Simulation summary

Crystal	Space group	System	Functional	Remark	Result
gallium mononitride (GaN)	-	Cu at the Ga position, charge 0, spin 1, about Cs symmetry, nucleus: N with 3 Ga at 1.91 to 1.95 Å and 1 Cu at 1.96 Å, 1.96 Å from the atom with the most spin, mean of 2 alike	HSE	-	smallest-magnitude principal value of the ¹⁴N hyperfine tensor 1.87 MHz; ¹⁴N principal hyperfine coupling constant (middle by magnitude) 4.12 MHz; ¹⁴N hyperfine A-tensor eigenvalue with the largest absolute value 11.8 MHz; core spin-polarisation contribution to the ¹⁴N Fermi contact term -3.95 MHz
the reaction SiF* → F* + Si* on Ru/Si-terminated CsCl-type RuSi(110)	-	-	r2SCAN+rVV10//rev-vdW-DF2	not checked against measurements	energy of reaction with all species adsorbed separately 1.11 eV
orthorhombic antipolar HfO₂ (space group No. 61, Pbca) containing cobalt on 9.38% of its cation sites and charge-balancing oxygen vacancies on 4.69% of its O sites	-	fully relaxed, single Hf₂₉Co₃O₆₁ SQS	DFT-LDA	not checked against measurements; a structure wasn't relaxed in its final electronic state	minimum pseudocubic lattice parameter 4.956 Å; intermediate pseudocubic lattice parameter 5.019 Å; longest pseudocubic lattice parameter 5.124 Å
β-Si3N4	P63/m	Y on Si's site, charge +1, spin 1, about Cs symmetry, nucleus: N with 3 Si at 1.73 to 1.75 Å, 2.59 Å from the atom with the most spin	DD-PBE0 on HSE06 geometries	-	¹⁴N Fermi contact hyperfine constant 6.00 MHz; ¹⁴N anisotropic hyperfine constant b (A∥ = a + 2b) 3.16 MHz; e²Qq/h (¹⁴N) -1.80 MHz; site spin magnetisation (Voronoi-cell integration) 0.110 electrons